| Crystal | Space group | Functional | Share of one kind of magnetic ion in the states at the poorer edge of the gap by DMFT [%] |
|---|---|---|---|
| FeCaO$_{2}$ | R-3m, no. 166 | PBEsol+DMFT at 600 K | 82 |